Computed values

| Formula | Space group | Case | Method | eQV_zz/h (⁶⁷Zn) [MHz] | Voronoi atomic spin population ρ [electrons] |
|---|---|---|---|---|---|
| wurtzite ZnO | P63mc, no. 186 | N–vacancy defect pair (NO–VZn), charge -2, spin 1/2, about Cs symmetry, nucleus: Zn with 1 N at 1.90 Å and 3 O at 1.98 to 2.03 Å, 1.9 Å from the atom with the most spin, mean of 2 alike | r2SCAN on HSE06 geometries | -22.2 | 0.015 |